First-principles data

At the DLPNO-CCSD(T)/CBS//B3LYP-D4 plus ωB97M-V/SMD solvation with no outer waters level, the aqueous equilibrium [Pb(H2O)6]²⁺ + C2H4NO2⁻ ⇌ [Pb(C2H4NO2)(H2O)3]⁺ + 3 H2O (ligand, in any protonation state: glycinate) (remark: the same calculation in ωB97M-V/SMD missed its lab check; the method's mean absolute error on like measurements is 9.5 log units) shows a log10 K_assoc at T = 25 °C of 14.3.
At the transition-state theory on rev-vdW-DF2//r²SCAN+rVV10 level, the reaction Si-H* + AlCl3 → Si-AlCl2* + HCl (ligand exchange on a hydrogen-ended surface) on Si(111) with all top-layer Si atoms singly H-terminated (computational cell spanning 1.15 nm^2) (remark: not checked against measurements) shows a log_10 k(300 °C) for barrier crossing by the adsorbed reactant (k in s⁻¹) of 0.5 and a log_10 k(400 °C) for barrier crossing by the adsorbed reactant (k in s⁻¹) of 2.3.
According to LAK on r²SCAN geometries, a Zn atom (bonded to 3 O; 2.83 Å from the defect) at interstitial H (charge -1; as H on metal; nearest metals Zn at 1.6 Å, In at 1.9 Å, Zn at 2.7 Å, Zn at 2.8 Å and Zn at 2.8 Å) in a-InZnO (In:Zn = 1:2) (remark: such values missed their lab check; a learned potential made the glass; the structure isn't a minimum in HSE06; usually not the lowest form at this charge) has a ⁶⁷Zn NMR quadrupolar coupling parameter C_Q of 48.4 MHz.
At the LDA level, t-phase (P42/nmc) ZrO2 with Gd and Ge dopants on 6.25% and 3.12% of the cation sites and compensating vacancies on 1.56% of the O sublattice (unstressed, disorder represented by a single Zr29Gd2GeO63 quasirandom cell) (remark: the same calculation in r2SCAN+rVV10 missed its lab check) shows a ⟨ε^S⟩, static relative permittivity of 32.9, a lowest eigenvalue of the clamped static dielectric tensor of 23.8, a middle principal static relative permittivity at fixed strain of 35.2 and a largest principal static εr at constant strain of 39.5.